RuTaAs [Pnma] was studied in DFT-r2SCAN, where its average Bader volume per Ta atom equals 14.1 Å³, its average Bader volume per Ru atom equals 15.8 Å³ and its average Bader volume per As atom equals 15.6 Å³.

Within DFT-r2SCAN, IrRh₂Ta [P4/mmm] is found to have an average Bader volume per Ta atom of 11.8 Å³, an average Bader volume per Rh atom of 14.7 Å³ and an average Bader volume per Ir atom of 17.0 Å³.

C₃H₁₂Ga₂N₂Se₇ [P2₁] was studied in r²SCAN+rVV10, where its average Bader volume per N atom equals 12.8 Å³, its average Bader volume per H atom equals 4.7 Å³, its average Bader volume per Ga atom equals 14.0 Å³, its average Bader volume per C atom equals 8.0 Å³ and its average Bader volume per Se atom equals 34.2 Å³.

Within DFT-r2SCAN, Lu2CTe [P63/mmc] is found to have an average Bader volume per Lu atom of 14.3 Å³, an average Bader volume per C atom of 20.1 Å³ and an average Bader volume per Te atom of 33.6 Å³.

Within r²SCAN+rVV10, RhLa₂Si [R3m] is found to have an average Bader volume per La atom of 35.2 Å³, an average Bader volume per Rh atom of 24.5 Å³ and an average Bader volume per Si atom of 21.5 Å³.

SnY₆Si₂Te₃ [C2/m] was studied in r²SCAN+rVV10, where its average Bader volume per Y atom equals 16.8 Å³, its average Bader volume per Sn atom equals 40.7 Å³, its average Bader volume per Si atom equals 36.2 Å³ and its average Bader volume per Te atom equals 41.2 Å³.

GaMg₁₂Ca₁₆ [Cm] was studied in DFT-r2SCAN, where its average Bader volume per Ca atom equals 20.3 Å³, its average Bader volume per Mg atom equals 46.2 Å³ and its average Bader volume per Ga atom equals 54.2 Å³.

Within DFT-r2SCAN, CuPd₄Mn₃ [Fmmm] is found to have an average Bader volume per Mn atom of 11.2 Å³, an average Bader volume per Pd atom of 17.4 Å³ and an average Bader volume per Cu atom of 12.0 Å³.